DFT results

compound; case; functional; remark; total Bader charge of the atoms that came from the gas (with the products adsorbed) [e]
α-cristobalite SiO2(101) with 4.9 single silanols per nm²; "etch step (*O)2HfF2 + HF(g) → (*O)HfF3 + *OH (HF breaking the Hf-O back bond; once the site has reacted with 1 HF; Hf in place of the reacting Si atom; the site also has a dative bond to *OH), 1.63 nm² cell"; r2SCAN+rVV10; charges from the smooth valence density; -0.01
β-Si₃N₄(0001) with OH and NH coverages of 6.0 and 6.0 nm⁻²; etch step (*N)2(*NH)Si(OH) + HF(g) → (*N)2SiF(OH)···*NH2 (HF adding across the Si-N back bond (to *NH), with a neighbouring group of the surface as the proton's relay), 1.50 nm² cell; r2SCAN+rVV10; "the surface is metastable, as it has a lower form; charges from the smooth valence density"; -0.22